DFT results

At the LDA level, Au2 Tl1 Y1 in Fm-3m shows a near-Fermi-level density of states (DOS, window half-width ≈ 0.2 eV) of 0.395 states/eV per atom and a Fermi-surface average of vF of 8.992 10⁵ m/s.
At the vdW-DF3-opt2 level, Au5 Sc1 in F-43m shows a near-Fermi-level density of states (DOS, window half-width ≈ 0.2 eV) of 0.577 states/eV per atom.
According to PBEsol, Cu3 Pt1 Ta2 in R-3m (same cell size and shape as Ta2PtAl3) has a near-Fermi-level density of states (DOS, window half-width ≈ 0.2 eV) of 1.166 states/eV per atom.
According to optB86b-vdW, MoB in I41/amd has a near-Fermi-level density of states (DOS, window half-width ≈ 0.2 eV) of 0.343 states/eV per atom.
At the r2SCAN level, Cu5 Ge1 in C2/m shows a near-Fermi-level density of states (DOS, window half-width ≈ 0.2 eV) of 0.293 states/eV per atom.
According to PBEsol, Cu1 La2 Pt1 in Amm2 has a near-Fermi-level density of states (DOS, window half-width ≈ 0.2 eV) of 0.950 states/eV per atom and a Fermi-surface average of vF of 3.481 10⁵ m/s.
At the r2SCAN+D3(BJ) level, beta1-Cu3Al in Fm-3m (-0.75% [111] uniaxial strain) shows a near-Fermi-level density of states (DOS, window half-width ≈ 0.2 eV) of 0.251 states/eV per atom, a Fermi-surface average of vF of 12.29 10⁵ m/s, a strain energy of 0.648 meV/atom and a uniaxial stress (tension positive) of -2.429 GPa.
At the r2SCAN level, P1 Rh1 Zr2 in Amm2 (same cell size and shape as Zr2NiP) shows a near-Fermi-level density of states (DOS, window half-width ≈ 0.2 eV) of 0.779 states/eV per atom, a Fermi-surface average of vF of 3.426 10⁵ m/s, a directionally averaged bare plasma frequency of 4.065 eV and a direction-averaged resistivity scaling figure of merit (ρ0λ) of 11.41 10⁻¹⁶ Ω m².
According to r2SCAN+SOC, Au7 Sn1 in Fm-3m has a near-Fermi-level density of states (DOS, window half-width ≈ 0.2 eV) of 0.284 states/eV per atom.
At the SCAN level, Ge1 Pt1 Zr1 in P-6m2 shows a near-Fermi-level density of states (DOS, window half-width ≈ 0.2 eV) of 0.367 states/eV per atom and a Fermi-surface average of vF of 5.582 10⁵ m/s.
At the PBEsol+SOC level, As1 O6 P1 Sn1 in P312 (same cell size and shape as SnVAsO6) shows a near-Fermi-level density of states (DOS, window half-width ≈ 0.2 eV) of 0.051 states/eV per atom.
At the PBEsol level, As1 Ga1 In1 Sb1 in P4mm (biaxial ε∥ = +0.75%, (001) plane) shows a near-Fermi-level density of states (DOS, window half-width ≈ 0.2 eV) of 0.367 states/eV per atom, a Fermi-surface average of vF of 8.201 10⁵ m/s, a directionally averaged bare plasma frequency of 5.581 eV, an in-plane Drude plasma frequency of 6.622 eV, a c-axis Drude plasma frequency of 2.394 eV and a direction-averaged resistivity scaling figure of merit (ρ0λ) of 14.77 10⁻¹⁶ Ω m².
At the r2SCAN level, Ga1 Hf1 Ni1 Pd1 in F-43m shows a near-Fermi-level density of states (DOS, window half-width ≈ 0.2 eV) of 0.598 states/eV per atom and a Fermi-surface average of vF of 4.171 10⁵ m/s.
At the LDA (VWN) level, Ag1 Mg5 in R32 (same cell size and shape as Mg5In) shows a near-Fermi-level density of states (DOS, window half-width ≈ 0.2 eV) of 0.344 states/eV per atom.
According to optPBE-vdW, Hf2TaAlC4 in Pmmm has a near-Fermi-level density of states (DOS, window half-width ≈ 0.2 eV) of 0.131 states/eV per atom.
At the WC level, La1 Sc1 Se2 in R3m shows a near-Fermi-level density of states (DOS, window half-width ≈ 0.2 eV) of 0.449 states/eV per atom and a Fermi-surface average of vF of 3.048 10⁵ m/s.
According to WC, As2 Ba1 Cu2 in P4/mmm (same cell size and shape as BaPd2As2) has a near-Fermi-level density of states (DOS, window half-width ≈ 0.2 eV) of 0.403 states/eV per atom.
According to r2SCAN, Sc1 W1 in P4/nmm has a near-Fermi-level density of states (DOS, window half-width ≈ 0.2 eV) of 0.764 states/eV per atom, a Fermi-surface average of vF of 3.257 10⁵ m/s, a directionally averaged bare plasma frequency of 3.549 eV, an in-plane Drude plasma frequency of 4.048 eV, a c-axis Drude plasma frequency of 2.237 eV and a direction-averaged resistivity scaling figure of merit (ρ0λ) of 16.45 10⁻¹⁶ Ω m².
According to r2SCAN+rVV10, copper iron diselenide in P-4m2 (same cell size and shape as MnFeSe2) has a near-Fermi-level density of states (DOS, window half-width ≈ 0.2 eV) of 0.577 states/eV per atom, a Fermi-surface average of vF of 3.211 10⁵ m/s, a spin polarization near EF of -23.17 % and a maximum site-projected spin moment of 3.182 μB.
According to HSE06, Pd3 Ti2 in C2/m (remark: doubtful: it relaxed to a cell whose proportions differ from the given one's by over 8%) has a near-Fermi-level density of states (DOS, window half-width ≈ 0.2 eV) of 0.461 states/eV per atom.
According to r2SCAN+rVV10, Co1 Ni1 Ru1 W1 in Pmmm (biaxial ε∥ = +3%, (001) plane) has a near-Fermi-level density of states (DOS, window half-width ≈ 0.2 eV) of 0.685 states/eV per atom, a Fermi-surface average of vF of 3.541 10⁵ m/s, a spin polarization near EF of 23.97 %, a maximum site-projected spin moment of 1.377 μB, a strain energy of 27.97 meV/atom and a mean in-plane normal stress in the tension-positive convention of 10.83 GPa.
According to LDA, titanium(III) nitride in P-6m2 (same cell size and shape as MoN) has a near-Fermi-level density of states (DOS, window half-width ≈ 0.2 eV) of 0.980 states/eV per atom, a Fermi-surface average of vF of 2.360 10⁵ m/s, a spin polarization near EF of 2.09 % and a maximum site-projected spin moment of 0.143 μB.
According to HSE12s, α-VIr has a near-Fermi-level density of states (DOS, window half-width ≈ 0.2 eV) of 0.126 states/eV per atom.
At the HSE06 level, C3Si5 in R3m shows a near-Fermi-level density of states (DOS, window half-width ≈ 0.2 eV) of 0.129 states/eV per atom.
According to PBEsol, fcc vanadium metal has a near-Fermi-level density of states (DOS, window half-width ≈ 0.2 eV) of 1.699 states/eV per atom, a Fermi-surface average of vF of 3.512 10⁵ m/s and a ΔE vs. BCC of 262.4 meV/atom.
At the AM05+SOC level, Al1 Mn1 Ni1 W1 in F-43m shows a near-Fermi-level density of states (DOS, window half-width ≈ 0.2 eV) of 1.167 states/eV per atom.
According to r2SCAN, Au1 Ta1 in Cmme (external pressure of 10 GPa) has a near-Fermi-level density of states (DOS, window half-width ≈ 0.2 eV) of 0.626 states/eV per atom and a Fermi-surface average of vF of 5.296 10⁵ m/s.
According to optB88-vdW, Al4 Au5 Hf1 in P4/mmm (same cell size and shape as HfIr5Al4) has a near-Fermi-level density of states (DOS, window half-width ≈ 0.2 eV) of 0.356 states/eV per atom.
According to HSE06, AuSn2 in I4/mcm (remark: doubtful: it relaxed to a cell whose proportions differ from the given one's by over 8%) has a near-Fermi-level density of states (DOS, window half-width ≈ 0.2 eV) of 0.363 states/eV per atom.
According to PBEsol, ZrTa2C in Cmmm (+1% biaxial strain in the (001) plane) has a near-Fermi-level density of states (DOS, window half-width ≈ 0.2 eV) of 0.509 states/eV per atom, a Fermi-surface average of vF of 3.561 10⁵ m/s, a strain energy of 4.365 meV/atom and a mean in-plane normal stress in the tension-positive convention of 4.296 GPa.
According to HSE06, Al5 Cu1 Ni2 in Pm has a near-Fermi-level density of states (DOS, window half-width ≈ 0.2 eV) of 0.283 states/eV per atom.
At the rev-vdW-DF2 level, HfSi in Cmcm (on the lattice of TiSi) shows a near-Fermi-level density of states (DOS, window half-width ≈ 0.2 eV) of 0.227 states/eV per atom and a Fermi-surface average of vF of 5.871 10⁵ m/s.